Simulation summary

* a-SiO2 with a surface OH coverage of 4.1 per nm², reaction O-[C3H9Si]* + ZnEt2 → O-ZnEt* + [C3H9Si]Et (ZnEt2 = diethylzinc) at a full inhibitor layer of (dimethylamino)trimethylsilane (bound by SiMe3(NMe2) + H* → SiC3H9* + C2H7N; 2.8 per nm²), less one molecule per cell,, 1.45 nm² supercell: optB88-vdW//r2SCAN+rVV10 (remark: not checked against measurements; one patch of a glass that a learned potential made; the slab has a lower form) transition-state energy (relative to the separated reactants) 1.53 eV, activation barrier (from the adsorbed state) 2.43 eV, reaction energy (from the separated reactants to the adsorbed products) -0.53 eV, reaction energy (from the separated reactants to the separated products) 0.27 eV
* bare Ru(0001) surface, reaction [C5H7N2]* + Ru(tmm)(CO)3 → [C5H7N2]Ru(tmm)(CO)2* + CO (Ru(tmm)(CO)3 = tricarbonyl(trimethylenemethane)ruthenium) at a full inhibitor layer of 1,3-dimethylimidazol-2-ylidene (bound by IMe → C5H7N2* + ½ H2; 3.8 per nm²), less one molecule per cell,, 1.57 nm² supercell: r2SCAN+rVV10 (remark: not checked against measurements; the top may be a constrained point on the way into the layer) transition-state energy (relative to the separated reactants) 0.69 eV
* clean TiN (100) facet, reaction Mo(NtBu)2(NMe2)2 → Mo(NtBu)2(NMe2)* + NMe2* (Mo(NtBu)2(NMe2)2 = bis(tert-butylimido)bis(dimethylamido)molybdenum) at a full inhibitor layer of butanethiol (bound by BuSH → C4H9S* + ½ H2; 5.6 per nm²), less one molecule per cell,, 1.78 nm² supercell: optB88-vdW//r2SCAN+rVV10 (remark: not checked against measurements; a surface atom is drawn up, over an unknown barrier; from a constrained structure, not a true saddle; its electronic state is in doubt; the reference layer relaxed to a lower form) transition-state energy (relative to the separated reactants) 4.66 eV, activation barrier (from the adsorbed state) 5.64 eV, shift of the transition-state energy by the inhibitor (inhibited less uninhibited surface, each at its best site) 7.28 eV
* amorphous Si3N4 with 4.3×10¹⁴ cm⁻² NH2 and 4.3×10¹⁴ cm⁻² NH, reaction N-H* + HfCl4 → N-HfCl3* + HCl at a full inhibitor layer of methanesulfonic acid (bound by MeSO3H + NH2* → CH3SO3* + NH3; 3.4 per nm²), 1.16 nm² supercell: rev-vdW-DF2//r2SCAN+rVV10 (remark: not checked against measurements; its edge-sharing tetrahedra may be unusually reactive; one patch of a glass that a learned potential made; the slab has a lower form) transition-state energy (relative to the separated reactants) 1.24 eV, activation barrier (from the adsorbed state) 2.34 eV, shift of the transition-state energy by the inhibitor (inhibited less uninhibited surface, each at its best site) 2.31 eV, reaction energy (from the separated reactants to the adsorbed products) -0.02 eV, reaction energy (from the separated reactants to the separated products) 0.25 eV
* non-crystalline Al2O3, reaction Al-O + H2O → Al-OH + H-O of one molecule with one Al-O bond, bond selected as typical, Al–O distance 1.79 Å, first shell of 4 O for the attacked Al and 3 Al for the leaving O, Al–O–Al angles involving the bond 125°, 134°: r2SCAN+rVV10 (remark: barely checked against measurements; a learned potential made the glass; other bonds change too; probably about 0.2 eV too low, to judge by coupled cluster on molecules; the search is unsure in glasses with a metal; the attacked bond doesn't fully break) transition-state energy (relative to the free gas and the empty glass) 2.15 eV
* bare W(110) surface, reaction HfI4 → HfI3* + I* at a full inhibitor layer of acetic acid (bound by AcOH → C2H3O2* + ½ H2; 7.4 per nm²), less one molecule per cell,, 1.48 nm² supercell: r2SCAN+rVV10 (remark: not checked against measurements; the inhibitors move aside, over an unknown barrier) transition-state energy (relative to the separated reactants) 0.96 eV, activation barrier (from the adsorbed state) 1.50 eV, shift of the transition-state energy by the inhibitor (inhibited less uninhibited surface, each at its best site) 6.15 eV, reaction energy (from the separated reactants to the adsorbed products) 0.88 eV
* a-HfO2 with a surface OH coverage of 6.7 per nm², reaction [C2F3O2]* + Hf(NMe2)4 → NMe2* + [C2F3O2]Hf(NMe2)3* (Hf(NMe2)4 = tetrakis(dimethylamido)hafnium) at a full inhibitor layer of CF3COOH (bound by CF3COOH + OH* → C2O2F3* + H2O; 4.2 per nm²), less one molecule per cell,, 1.19 nm² supercell: rev-vdW-DF2//r2SCAN+rVV10 (remark: not checked against measurements; from a constrained structure, not a true saddle; one patch of a glass that a learned potential made; the constraint may raise the top) transition-state energy (relative to the separated reactants) -0.18 eV, activation barrier (from the adsorbed state) 0.53 eV